Computed values

LDA on r2SCAN+rVV10 geometries gives the TiN/o-Hf0.5Zr0.5O2/TiN stack in short circuit ((001)-oriented Pca2_1 film, Ti-terminated (111) electrodes) (8 cation layers thick, ordered alloy, rock-salt TiN strained to match the film, abrupt interfaces, single domain, polarization referenced to cubic fluorite, 1/2 extra F per outermost cation at the top interface, polarization pointing toward that interface) (remark: not checked against measurements; the reference film became distorted at an interface; includes any change in the interface's reconstruction) an energy change from the stoichiometric interface (relative to F2 at 0 K, uncorrected) of -4.96 eV per F added. PBEsol on r2SCAN+rVV10 geometries gives a shorted capacitor of polar (Pca21) Hf0.5Zr0.5O2 (001) between Mo(110) electrodes (8 cation planes thick, ordered alloy, bcc Mo strained to fit the film, abrupt single-domain model, polarization counted from cubic fluorite, with 1/2 F added for each outermost cation at its top interface, polarized away from the top interface) (remark: not checked against measurements; includes any change in the interface's reconstruction) an energy change from the stoichiometric interface (relative to F2 at 0 K, uncorrected) of -3.81 eV per F added. PBEsol on r2SCAN+rVV10 geometries predicts that the short-circuited Ru(0001)/Pca2_1-Hf0.5Zr0.5O2(111)/Ru(0001) heterostructure (6-cation-layer ordered-alloy film, hcp Ru coherently strained to it, single domain, abrupt interfaces, cubic fluorite as the polarization reference, 1/2 F added at the top contact per cation of the outermost layer, polarized upward) (remark: not checked against measurements; includes any change in the interface's reconstruction) has an energy change from the stoichiometric interface (relative to F2 at 0 K, uncorrected) of -3.52 eV per F added.